Relaxed structures from a DFT study of Si3H8 adsorbed on Si-terminated PtSi(011) (axes b < a < c) precovered with 5.1 F per nm²

They can include metastable forms and reference structures, such as a clean host or a free molecule. Learned potentials proposed many of the starting structures, and made any amorphous part.

A slab (F8H8Pt48Si51), relaxed in rev-vdW-DF2 with the first 48 atoms held:
115
Lattice="13.2958 0 0 -5.9615 11.8844 0 0 0 27.5" pbc="T T F"
Si 6.135 1.099 6
Si 12.101 1.52 6
Si 1.321 4.07 6
Si 7.286 4.491 6
Si -3.494 7.041 6
Si 2.472 7.462 6
Si 4.988 10.012 6
Si -2.342 10.433 6
Pt 3.877 0.831 6.859
Pt 8.06 2.352 6.859
Pt -0.938 3.802 6.859
Pt 3.245 5.323 6.859
Pt 7.544 6.773 6.859
Pt -1.569 8.294 6.859
Pt 2.729 9.744 6.859
Pt 6.912 11.265 6.859
Pt 10.164 0.376 7.21
Pt 1.167 1.826 7.21
Pt 5.35 3.347 7.21
Pt 9.648 4.797 7.21
Pt 0.535 6.318 7.21
Pt 4.834 7.768 7.21
Pt -4.279 9.289 7.21
Pt 0.019 10.739 7.21
Si 7.906 0.108 8.069
Si 10.422 2.658 8.069
Si 3.091 3.079 8.069
Si 5.607 5.629 8.069
Si -1.723 6.051 8.069
Si 0.793 8.601 8.069
Si 6.758 9.022 8.069
Si -4.021 11.572 8.069
Si 4.608 0.151 9.099
Si 7.124 2.701 9.099
Si -0.206 3.122 9.099
Si 2.31 5.672 9.099
Si 8.275 6.093 9.099
Si -2.505 8.643 9.099
Si 3.461 9.065 9.099
Si 5.977 11.615 9.099
Pt 0.567 0.984 9.958
Pt 4.866 2.433 9.958
Pt 9.049 3.955 9.958
Pt 0.051 5.405 9.958
Pt 4.234 6.926 9.958
Pt 8.533 8.376 9.958
Pt -0.58 9.897 9.958
Pt 3.719 11.347 9.958
Pt 6.945 0.463 10.274
Pt 11.18 1.953 10.268
Pt 2.122 3.441 10.264
Pt 6.344 4.929 10.278
Pt -2.688 6.408 10.268
Pt 1.552 7.896 10.258
Pt 5.793 9.385 10.268
Pt -3.267 10.866 10.265
Si 2.858 1.294 11.059
Si 8.94 1.645 11.075
Si -1.956 4.263 11.076
Si 4.092 4.626 11.138
Si 6.522 7.238 11.07
Si -0.693 7.588 11.067
Si 1.715 10.201 11.086
Si 7.789 10.558 11.077
Si -0.441 1.207 12.288
Si 5.546 1.616 12.268
Si 8.041 4.175 12.277
Si 0.742 4.585 12.291
Si 3.23 7.161 12.305
Si 9.203 7.569 12.28
Si -1.585 10.112 12.281
Si 4.39 10.544 12.293
Pt 1.568 2.382 13.046
Pt 0.882 6.909 13.03
Pt 3.585 0.398 13.141
Pt 10.511 0.968 13.068
Pt 5.699 3.928 13.076
Pt 10.031 5.358 13.067
Pt 5.233 8.338 13.058
Pt -3.933 9.87 13.069
Pt 0.404 11.297 13.076
Pt 7.839 1.898 13.168
Pt -1.227 3.385 13.163
Pt 7.266 6.355 13.153
Pt -1.795 7.834 13.165
Pt 2.438 9.343 13.193
Pt 6.697 10.811 13.175
Pt 3.05 4.887 13.31
Si 1.321 0.147 14.096
Si 3.84 2.658 14.066
Si 9.8 3.124 14.103
Si -1.013 5.683 14.068
Si 5.043 6.116 14.116
Si 7.475 8.659 14.102
Si 0.155 9.059 14.09
Si 2.653 11.651 14.105
H 2.41 5.136 15.322
F 4.066 2.44 15.643
F -0.761 5.513 15.65
F 1.086 0.298 15.677
F 9.552 3.255 15.684
F 4.871 6.299 15.707
F 7.695 8.482 15.682
F -0.079 9.183 15.678
F 2.893 11.535 15.688
H 2.962 8.694 15.857
Si 2.204 4.835 16.834
H 1.223 3.709 16.858
H 3.525 4.372 17.339
Si 2.969 8.566 17.355
H 0.133 7.127 17.678
H 4.371 8.308 17.796
Si 1.559 6.792 17.955
H 2.478 9.841 17.951
H 1.706 6.492 19.414

A slab (F8H8Pt48Si51), relaxed in rev-vdW-DF2 with the first 48 atoms held:
115
Lattice="13.2958 0 0 -5.9615 11.8844 0 0 0 27.5" pbc="T T F"
Si 6.135 1.099 6
Si 12.101 1.52 6
Si 1.321 4.07 6
Si 7.286 4.491 6
Si -3.494 7.041 6
Si 2.472 7.462 6
Si 4.988 10.012 6
Si -2.342 10.433 6
Pt 3.877 0.831 6.859
Pt 8.06 2.352 6.859
Pt -0.938 3.802 6.859
Pt 3.245 5.323 6.859
Pt 7.544 6.773 6.859
Pt -1.569 8.294 6.859
Pt 2.729 9.744 6.859
Pt 6.912 11.265 6.859
Pt 10.164 0.376 7.21
Pt 1.167 1.826 7.21
Pt 5.35 3.347 7.21
Pt 9.648 4.797 7.21
Pt 0.535 6.318 7.21
Pt 4.834 7.768 7.21
Pt -4.279 9.289 7.21
Pt 0.019 10.739 7.21
Si 7.906 0.108 8.069
Si 10.422 2.658 8.069
Si 3.091 3.079 8.069
Si 5.607 5.629 8.069
Si -1.723 6.051 8.069
Si 0.793 8.601 8.069
Si 6.758 9.022 8.069
Si -4.021 11.572 8.069
Si 4.608 0.151 9.099
Si 7.124 2.701 9.099
Si -0.206 3.122 9.099
Si 2.31 5.672 9.099
Si 8.275 6.093 9.099
Si -2.505 8.643 9.099
Si 3.461 9.065 9.099
Si 5.977 11.615 9.099
Pt 0.567 0.984 9.958
Pt 4.866 2.433 9.958
Pt 9.049 3.955 9.958
Pt 0.051 5.405 9.958
Pt 4.234 6.926 9.958
Pt 8.533 8.376 9.958
Pt -0.58 9.897 9.958
Pt 3.719 11.347 9.958
Pt 6.938 0.47 10.267
Pt 11.176 1.956 10.272
Pt 2.126 3.434 10.273
Pt 6.364 4.926 10.27
Pt -2.691 6.41 10.27
Pt 1.544 7.896 10.268
Pt 5.791 9.381 10.267
Pt -3.266 10.867 10.267
Si 2.857 1.29 11.092
Si 8.933 1.645 11.08
Si -1.963 4.267 11.079
Si 4.121 4.615 11.075
Si 6.521 7.237 11.076
Si -0.701 7.589 11.084
Si 1.705 10.21 11.07
Si 7.786 10.559 11.073
Si -0.457 1.21 12.287
Si 5.523 1.625 12.295
Si 8.03 4.179 12.291
Si 0.706 4.588 12.286
Si 3.214 7.146 12.283
Si 9.193 7.562 12.292
Si -1.607 10.125 12.293
Si 4.374 10.541 12.286
Pt 10.495 0.96 13.078
Pt 1.536 2.383 13.078
Pt 5.683 3.935 13.07
Pt 10.021 5.357 13.073
Pt 0.869 6.898 13.063
Pt 5.202 8.328 13.063
Pt -3.952 9.874 13.063
Pt 0.395 11.299 13.06
Pt 3.571 0.425 13.198
Pt 7.828 1.895 13.171
Pt -1.247 3.389 13.171
Pt 3.01 4.866 13.163
Pt 7.236 6.362 13.168
Pt -1.798 7.839 13.185
Pt 2.43 9.329 13.156
Pt 6.674 10.808 13.16
Si 1.288 0.144 14.103
Si 3.785 2.734 14.106
Si 9.782 3.119 14.11
Si -1.022 5.682 14.105
Si 4.968 6.092 14.102
Si 7.444 8.66 14.094
Si 0.171 9.059 14.082
Si 2.637 11.628 14.105
F 1.031 0.262 15.683
F 4.018 2.606 15.689
F 9.525 3.258 15.687
F -0.778 5.517 15.682
F 4.71 6.227 15.679
F 7.644 8.507 15.677
F -0.016 9.187 15.673
F 2.859 11.45 15.683
H -1.899 11.425 15.879
H -2.676 8.07 16.131
H 5.745 0.57 17.265
Si -1.509 11.705 17.308
Si -2.77 8.074 17.631
H 3.392 0.689 17.896
H -4.175 8.405 18.008
H -2.445 6.7 18.116
H 0.1 9.201 18.458
Si -1.311 9.69 18.507
H -1.662 9.944 19.94

A slab (F8H8Pt48Si51), relaxed in rev-vdW-DF2 with the first 48 atoms held:
115
Lattice="13.2958 0 0 -5.9615 11.8844 0 0 0 27.5" pbc="T T F"
Si 6.135 1.099 6
Si 12.101 1.52 6
Si 1.321 4.07 6
Si 7.286 4.491 6
Si -3.494 7.041 6
Si 2.472 7.462 6
Si 4.988 10.012 6
Si -2.342 10.433 6
Pt 3.877 0.831 6.859
Pt 8.06 2.352 6.859
Pt -0.938 3.802 6.859
Pt 3.245 5.323 6.859
Pt 7.544 6.773 6.859
Pt -1.569 8.294 6.859
Pt 2.729 9.744 6.859
Pt 6.912 11.265 6.859
Pt 10.164 0.376 7.21
Pt 1.167 1.826 7.21
Pt 5.35 3.347 7.21
Pt 9.648 4.797 7.21
Pt 0.535 6.318 7.21
Pt 4.834 7.768 7.21
Pt -4.279 9.289 7.21
Pt 0.019 10.739 7.21
Si 7.906 0.108 8.069
Si 10.422 2.658 8.069
Si 3.091 3.079 8.069
Si 5.607 5.629 8.069
Si -1.723 6.051 8.069
Si 0.793 8.601 8.069
Si 6.758 9.022 8.069
Si -4.021 11.572 8.069
Si 4.608 0.151 9.099
Si 7.124 2.701 9.099
Si -0.206 3.122 9.099
Si 2.31 5.672 9.099
Si 8.275 6.093 9.099
Si -2.505 8.643 9.099
Si 3.461 9.065 9.099
Si 5.977 11.615 9.099
Pt 0.567 0.984 9.958
Pt 4.866 2.433 9.958
Pt 9.049 3.955 9.958
Pt 0.051 5.405 9.958
Pt 4.234 6.926 9.958
Pt 8.533 8.376 9.958
Pt -0.58 9.897 9.958
Pt 3.719 11.347 9.958
Pt 6.942 0.468 10.273
Pt 11.178 1.955 10.272
Pt 2.122 3.44 10.264
Pt 6.353 4.926 10.274
Pt -2.688 6.408 10.269
Pt 1.55 7.897 10.266
Pt 5.792 9.384 10.265
Pt -3.266 10.865 10.266
Si 2.855 1.294 11.064
Si 8.937 1.644 11.082
Si -1.959 4.264 11.082
Si 4.106 4.619 11.107
Si 6.523 7.238 11.068
Si -0.692 7.585 11.075
Si 1.706 10.207 11.08
Si 7.788 10.558 11.076
Si -0.453 1.208 12.289
Si 5.537 1.614 12.28
Si 8.034 4.17 12.287
Si 0.723 4.588 12.294
Si 3.22 7.155 12.296
Si 9.199 7.563 12.283
Si -1.589 10.11 12.287
Si 4.377 10.542 12.289
Pt 1.552 2.381 13.048
Pt 5.222 8.339 13.05
Pt 3.576 0.401 13.146
Pt 10.502 0.96 13.08
Pt 5.687 3.924 13.081
Pt 10.023 5.354 13.071
Pt 0.877 6.9 13.06
Pt -3.94 9.867 13.068
Pt 0.397 11.294 13.079
Pt 7.834 1.89 13.176
Pt -1.238 3.388 13.173
Pt 3.034 4.872 13.236
Pt 7.252 6.356 13.153
Pt -1.796 7.832 13.167
Pt 2.427 9.332 13.172
Pt 6.688 10.81 13.169
Si 1.311 0.145 14.095
Si 3.807 2.674 14.076
Si 9.79 3.119 14.112
Si -1.023 5.685 14.096
Si 5.006 6.116 14.088
Si 7.464 8.656 14.099
Si 0.163 9.052 14.109
Si 2.644 11.628 14.113
F 1.072 0.293 15.675
F 4.017 2.455 15.655
F 9.535 3.259 15.69
H 2.493 4.847 15.66
F -0.797 5.536 15.678
F 4.801 6.333 15.67
F 7.685 8.479 15.678
F -0.091 9.178 15.687
F 2.879 11.457 15.691
H 6.432 3.916 16.265
Si 2.351 5.148 17.146
H 2.315 6.636 17.266
H 1.032 4.586 17.563
Si 6.287 4.383 17.679
H 6.747 5.801 17.759
Si 4.066 4.159 18.419
H 7.164 3.538 18.543
H 3.744 2.705 18.552
H 3.962 4.766 19.785
